- hydrogenated silicon nitride glass (SiN:H, H atomic fraction 20%) represented by Si44N62H26, reaction Si-H + HBr → Si-Br + H2 of one molecule with one Si-H bond, lowest value found among bonds of this type: r2SCAN+rVV10 (remark: this method missed its lab check on reaction energies; the glass is a bond-switching model) ΔE_r (free gas + empty glass → reacted glass + free gaseous byproduct, < 0 if favorable) -1.20 eV
- cyclo[CH2CH2CHCHCH]* → CpH* + H* on Ir(111): r2SCAN+rVV10//rev-vdW-DF2 (remark: not checked against measurements) reaction energy E_rxn, non-interacting separate adsorbates -0.65 eV
- CH2CHC(O)CCHC* → CHCHC(O)CCHC* + H* on Mo(110): r2SCAN+rVV10//rev-vdW-DF2 (remark: not checked against measurements) reaction energy E_rxn, non-interacting separate adsorbates -0.62 eV
- amorphous SiO2 with 4.1 OH per nm², reaction [C5H9O2]* + Hf(NMe2)4 → NMe2* + [C5H9O2]Hf(NMe2)3 (Hf(NMe2)4 = tetrakis(dimethylamido)hafnium) at a full inhibitor layer of pivalic acid (bound by tBuCOOH + OH* → C5H9O2* + H2O; 2.8 per nm²), less one molecule per cell,, 1.45 nm² cell: r2SCAN+rVV10 (remark: not checked against measurements; one patch of a glass that a learned potential made; the separated products may be too high; the slab has a lower form) reaction energy including product desorption, relative to the separated reactants -0.67 eV